Simulation summary

formula & symmetry & case & theory & remark & ionization potential [eV] \\
\hline
ordered Ba₀.₂Sr₀.₈O & C2/m & (010) facet, thickness t = 7.3 Å & BEEF-vdW & - & 3.37 \\
BeGeN₂ & Pna2₁ & (100) facet, thickness t = 5.1 Å & GGA-PBEsol & - & 5.64 \\
Cs₂GeCl₄Br₂ & I4/mmm & (101) facet, thickness t = 11.9 Å & SCAN+rVV10 & - & 6.51 \\
NiWO₄ (nickel(II) tungstate) & P2₁/c & (001) facet, thickness t = 7.5 Å & r²SCAN & doubtful: the cell's symmetry or starting geometry may have kept it from a lower structure & 6.82 \\
Cd2SeTe & Pmn21 & (100) surface, 8.9 Å film & GGA-PBEsol & - & 5.48 \\
YFBr₂ & Immm & atomically thin sheet, 2 monolayers & r2SCAN+D3(BJ) & - & 7.79 \\
ordered In₀.₄Ga₀.₆As₀.₂Sb₀.₈ & Imm2 & (100) facet, thickness t = 4.4 Å & HSE03 & - & 5.01 \\
GaSF & - & germanium-on-gallium substitution (Ge(Ga)) in a sheet, sublattice concentration 1/12 & GGA-PBEsol & - & 6.28 \\
NaCuF₃ (sodium copper trifluoride) & Pnma & (100) facet, thickness t = 8.3 Å & r2SCAN+D3(BJ) & - & 6.82 \\
BaAg₂HfSe₄ & I222 & (010) facet, thickness t = 11.4 Å & SCAN & - & 5.72 \\
SrAuAs & I4₁md & (110) facet, thickness t = 7.7 Å & GGA-PBEsol & - & 3.85 \\
SrAuBiSe₃ & P2₁/m & (110) facet, thickness t = 10.8 Å & DFT-LDA & - & 4.87 \\